aminated monoclinic HfO₂(001) (bridging NH₂: 3.8 nm⁻², bridging OH: 3.8 nm⁻²), F atom (in C4F5; bonded to C; F-C 1.36 Å) of reacted hexafluorobutadiene (split into C4F5 (on O) and F (on Hf)), adsorbed at a surface density of 0.95 × 10¹⁴ per cm² by r2SCAN ΔSCF on r2SCAN+rVV10 geometries (remark: its lab check passed, but had no case like this; the surface is metastable, as it has a lower form; other products may be lower; less sure, as electrons probably drifted into a level that the hole pulls down) => F 1s binding energy (referenced to the vacuum level of the adsorbate-free surface, calibrated to one measured line) 691.66 eV
CF₂ on the (101) surface of α-cristobalite SiO₂ carrying 4.9 OCH₃ groups per nm², molecular adsorption, coverage 0.61 nm⁻² by r2SCAN+rVV10 (remark: distant slab atoms move, so it may depend on the cell's size; at best metastable, as a reacted form is lower in r2SCAN+rVV10) => Q_Bader(adsorbate), net -0.02 e, adsorbate-induced shift of the vacuum level 0.06 eV
elementary step Ru(acac)2(CO)₂* → Ru(acac)2(CO)* + CO* on Ru(0001) with 15.7 Zn nm⁻² preadsorbed, 1.59 nm² cell, acac: acetylacetonate by optB88-vdW//rev-vdW-DF2 (remark: the same calculation in rev-vdW-DF2 missed its lab check on clean surfaces' barriers) => reaction barrier measured from the adsorbed reactant 1.68 eV, transition-state energy referenced to the vapor-phase reactant 1.00 eV
single Fe adatom at an A step (with a square microfacet) of Pd(111) by transition-state theory on PBEsol (remark: the same calculation in r2SCAN+rVV10 missed its lab check on barriers; the adatom is metastable, as it's lower once it enters or rearranges the surface; the prefactor is assumed, and may be tenfold off) => interlayer mass-transport rate per path, exchange mechanism, downward, at 25 °C 3.6e+10 s⁻¹, interlayer mass-transport rate per path, exchange mechanism, downward, at 100 °C 8.9e+10 s⁻¹
oxygen-deficient, lanthanum-doped HfO₂ in the polar Pca21 structure (compensating vacancies on 1.56% of O sites, dopants on 6.25% of cation sites and filling adjacent cation layers one by one along the c axis), stress-free Hf₃₀La₂O₆₃ cell, monodomain, 1 = long axis, 3 = polarization direction with fluorite as the nonpolar reference by r2SCAN (remark: not checked against measurements) => elastic stiffness C11 352 GPa, elastic stiffness C22 383 GPa, elastic stiffness C33 369 GPa, elastic stiffness C23 124 GPa, elastic stiffness C13 99 GPa, elastic stiffness C12 138 GPa